According to r2SCAN+rVV10, the band of the antisymmetric C-H stretch of CH3 bonded to S (2 modes per cell) at the reacting site after the step OH* + MeSO3H → O3SMe* + H2O on hydroxylated (-111) surface of monoclinic HfO2 with 2.3 terminal OH/nm² and 2.3 bridging OH/nm² (1.3 nm² per periodic cell) (remark: not checked against measurements; the product may have lower forms) has an I_IR per cell (E ⊥ surface) of 0.0 km/mol.